{"compound": "Ga₅MnSc₆", "space_group": "Immm, #71", "method": "DFT-r2SCAN", "Sc 3d orbital occupancy per atom": 1.9, "centre of gravity of the occupied Sc 3d states with respect to the Fermi energy [eV]": -1.81, "Mn 3d orbital occupancy per atom": 5.6, "centre of gravity of the occupied Mn 3d states with respect to the Fermi energy [eV]": -2.83, "Ga 4s orbital occupancy per atom": 1.2, "centre of gravity of the occupied Ga 4s states with respect to the Fermi energy [eV]": -6.65}
{"compound": "Au₄Ga₂Sc₃Zn₂", "space_group": "P3̄m1, #164", "method": "DFT-r2SCAN", "Ga 4s orbital occupancy per atom": 1.3, "centre of gravity of the occupied Ga 4s states with respect to the Fermi energy [eV]": -7.00, "Ga 4p orbital occupancy per atom": 2.8, "centre of gravity of the occupied Ga 4p states with respect to the Fermi energy [eV]": -3.15}
{"compound": "BaN", "space_group": "C2/m, #12", "method": "r2SCAN+rVV10", "Ba 5p orbital occupancy per atom": 5.9, "mean energy of the filled barium 5p states measured from the valence band edge [eV]": -12.64, "N 2p orbital occupancy per atom": 4.1, "mean energy of the filled nitrogen 2p states measured from the valence band edge [eV]": -2.30}
{"compound": "AgIn₃Zr₁₂", "space_group": "P4/mmm, #123", "method": "DFT-r2SCAN", "In 5p orbital occupancy per atom": 2.5, "centre of gravity of the occupied In 5p states with respect to the Fermi energy [eV]": -2.29}
{"compound": "C8H6N4O2", "space_group": "P21/c", "method": "r2SCAN+rVV10", "C 2p orbital occupancy per atom": 2.7, "mean energy of the filled carbon 2p states measured from the valence band edge [eV]": -4.82, "H 1s orbital occupancy per atom": 0.7, "mean energy of the filled hydrogen 1s states measured from the valence band edge [eV]": -6.01, "O 2p orbital occupancy per atom": 4.7, "mean energy of the filled oxygen 2p states measured from the valence band edge [eV]": -3.63}
{"compound": "Cd₂PbRb₄Sn", "space_group": "Amm2, #38", "method": "DFT-r2SCAN", "Rb 4p orbital occupancy per atom": 6.0, "mean energy of the filled rubidium 4p states measured from the valence band edge [eV]": -12.70, "Cd 4d orbital occupancy per atom": 10, "mean energy of the filled cadmium 4d states measured from the valence band edge [eV]": -8.90, "Pb 6s orbital occupancy per atom": 1.8, "mean energy of the filled lead 6s states measured from the valence band edge [eV]": -7.99}
{"compound": "AuMg₂Pd₄Sb", "space_group": "R3̄m, #166", "method": "DFT-r2SCAN", "Pd 4d orbital occupancy per atom": 9.5, "centre of gravity of the occupied Pd 4d states with respect to the Fermi energy [eV]": -3.06, "Au 5d orbital occupancy per atom": 9.8, "centre of gravity of the occupied Au 5d states with respect to the Fermi energy [eV]": -4.32, "Sb 5s orbital occupancy per atom": 1.6, "centre of gravity of the occupied Sb 5s states with respect to the Fermi energy [eV]": -10.42}
{"compound": "Bi₂GeO₅", "space_group": "C2/c, #15", "method": "DFT-r2SCAN", "Ge 4p orbital occupancy per atom": 1.0, "mean energy of the filled germanium 4p states measured from the valence band edge [eV]": -4.25, "O 2p orbital occupancy per atom": 5.0, "mean energy of the filled oxygen 2p states measured from the valence band edge [eV]": -2.65}
{"compound": "La3CoWO6S3", "space_group": "P63/m", "method": "DFT-r2SCAN", "La 5d orbital occupancy per atom": 1.2, "mean energy of the filled lanthanum 5d states measured from the valence band edge [eV]": -3.80, "La 4f orbital occupancy per atom": 0.2, "mean energy of the filled lanthanum 4f states measured from the valence band edge [eV]": -2.78, "Co 3d orbital occupancy per atom": 7.6, "mean energy of the filled cobalt 3d states measured from the valence band edge [eV]": -1.54}
{"compound": "LaCo2GaN", "space_group": "Cmcm", "method": "DFT-r2SCAN", "La 5d orbital occupancy per atom": 2.0, "centre of gravity of the occupied La 5d states with respect to the Fermi energy [eV]": -2.96, "La 4f orbital occupancy per atom": 0.2, "centre of gravity of the occupied La 4f states with respect to the Fermi energy [eV]": -2.28, "Co 3d orbital occupancy per atom": 7.7, "centre of gravity of the occupied Co 3d states with respect to the Fermi energy [eV]": -2.29}
{"compound": "KTb(SeO4)2", "space_group": "P-3", "method": "DFT-r2SCAN", "K 3p orbital occupancy per atom": 6.0, "mean energy of the filled potassium 3p states measured from the valence band edge [eV]": -10.72, "Tb 5d orbital occupancy per atom": 1.2, "mean energy of the filled terbium 5d states measured from the valence band edge [eV]": -3.23, "Se 4p orbital occupancy per atom": 1.4, "mean energy of the filled selenium 4p states measured from the valence band edge [eV]": -5.12}
{"compound": "Ge₄In₆La₁₁", "space_group": "I4/mmm, #139", "method": "DFT-r2SCAN", "In 5p orbital occupancy per atom": 2.1, "centre of gravity of the occupied In 5p states with respect to the Fermi energy [eV]": -1.43, "Ge 4s orbital occupancy per atom": 1.4, "centre of gravity of the occupied Ge 4s states with respect to the Fermi energy [eV]": -7.68, "Ge 4p orbital occupancy per atom": 3.0, "centre of gravity of the occupied Ge 4p states with respect to the Fermi energy [eV]": -1.51}
{"compound": "C₃Fe₁₇Tm₂", "space_group": "R3̄m, #166", "method": "DFT-r2SCAN", "Tm 5d orbital occupancy per atom": 2.3, "centre of gravity of the occupied Tm 5d states with respect to the Fermi energy [eV]": -2.87, "Fe 3d orbital occupancy per atom": 6.7, "centre of gravity of the occupied Fe 3d states with respect to the Fermi energy [eV]": -2.64, "C 2p orbital occupancy per atom": 3.5, "centre of gravity of the occupied C 2p states with respect to the Fermi energy [eV]": -4.60}
{"compound": "SrRh12B6", "space_group": "R-3m", "method": "DFT-r2SCAN", "Rh 4d orbital occupancy per atom": 8.1, "centre of gravity of the occupied Rh 4d states with respect to the Fermi energy [eV]": -3.13, "B 2p orbital occupancy per atom": 2.4, "centre of gravity of the occupied B 2p states with respect to the Fermi energy [eV]": -4.42}
{"compound": "Ag₃AuBa₄", "space_group": "Pm, #6", "method": "DFT-r2SCAN", "Ba 5p orbital occupancy per atom": 6.0, "centre of gravity of the occupied Ba 5p states with respect to the Fermi energy [eV]": -14.44, "Ag 4d orbital occupancy per atom": 9.9, "centre of gravity of the occupied Ag 4d states with respect to the Fermi energy [eV]": -4.98, "Au 5d orbital occupancy per atom": 9.8, "centre of gravity of the occupied Au 5d states with respect to the Fermi energy [eV]": -4.54}
{"compound": "AgAlGa", "space_group": "C2/m, #12", "method": "DFT-r2SCAN", "Al 3p orbital occupancy per atom": 2.3, "centre of gravity of the occupied Al 3p states with respect to the Fermi energy [eV]": -4.18}
{"compound": "CoIr₅V₆", "space_group": "C2/m, #12", "method": "DFT-r2SCAN", "V 3d orbital occupancy per atom": 3.9, "centre of gravity of the occupied V 3d states with respect to the Fermi energy [eV]": -2.42, "Co 3d orbital occupancy per atom": 7.8, "centre of gravity of the occupied Co 3d states with respect to the Fermi energy [eV]": -2.33, "Ir 5d orbital occupancy per atom": 7.9, "centre of gravity of the occupied Ir 5d states with respect to the Fermi energy [eV]": -3.88}
{"compound": "GdZn2", "space_group": "Imma", "method": "DFT-r2SCAN", "Gd 5d orbital occupancy per atom": 2.8, "centre of gravity of the occupied Gd 5d states with respect to the Fermi energy [eV]": -1.88, "Gd 4f orbital occupancy per atom": 7.0, "centre of gravity of the occupied Gd 4f states with respect to the Fermi energy [eV]": -5.38, "Zn 3d orbital occupancy per atom": 9.9, "centre of gravity of the occupied Zn 3d states with respect to the Fermi energy [eV]": -7.27}
{"compound": "Se₂TeZr₂", "space_group": "Immm, #71", "method": "r2SCAN+rVV10", "Se 4p orbital occupancy per atom": 4.5, "centre of gravity of the occupied Se 4p states with respect to the Fermi energy [eV]": -4.39}
{"compound": "B₁₃Cs₃H₁₆", "space_group": "P23, #195", "method": "DFT-r2SCAN", "Cs 5p orbital occupancy per atom": 6.0, "mean energy of the filled cesium 5p states measured from the valence band edge [eV]": -6.57, "B 2p orbital occupancy per atom": 2.5, "mean energy of the filled boron 2p states measured from the valence band edge [eV]": -1.88, "H 1s orbital occupancy per atom": 1.0, "mean energy of the filled hydrogen 1s states measured from the valence band edge [eV]": -2.23}
{"compound": "GaZn₈", "space_group": "I4/mmm, #139", "method": "DFT-r2SCAN", "Zn 3d orbital occupancy per atom": 10, "centre of gravity of the occupied Zn 3d states with respect to the Fermi energy [eV]": -7.89, "Ga 4s orbital occupancy per atom": 1.7, "centre of gravity of the occupied Ga 4s states with respect to the Fermi energy [eV]": -6.64, "Ga 4p orbital occupancy per atom": 3.4, "centre of gravity of the occupied Ga 4p states with respect to the Fermi energy [eV]": -4.12}
{"compound": "Gd₂O₂OsP₂Ru", "space_group": "P4̄m2, #115", "method": "DFT-r2SCAN", "Gd 5d orbital occupancy per atom": 1.4, "centre of gravity of the occupied Gd 5d states with respect to the Fermi energy [eV]": -4.37, "Gd 4f orbital occupancy per atom": 7.1, "centre of gravity of the occupied Gd 4f states with respect to the Fermi energy [eV]": -4.79, "Ru 4d orbital occupancy per atom": 7.5, "centre of gravity of the occupied Ru 4d states with respect to the Fermi energy [eV]": -2.75}
{"compound": "AlCaNi₂", "space_group": "Pmmn, #59", "method": "DFT-r2SCAN", "Ni 3d orbital occupancy per atom": 9.0, "centre of gravity of the occupied Ni 3d states with respect to the Fermi energy [eV]": -1.66, "Al 3p orbital occupancy per atom": 2.8, "centre of gravity of the occupied Al 3p states with respect to the Fermi energy [eV]": -2.70}
{"compound": "H₆Na₂RbRh", "space_group": "P3̄m1, #164", "method": "DFT-r2SCAN", "Rb 4p orbital occupancy per atom": 6.0, "mean energy of the filled rubidium 4p states measured from the valence band edge [eV]": -10.69, "Rh 4d orbital occupancy per atom": 8.4, "mean energy of the filled rhodium 4d states measured from the valence band edge [eV]": -0.90, "H 1s orbital occupancy per atom": 1.3, "mean energy of the filled hydrogen 1s states measured from the valence band edge [eV]": -1.82}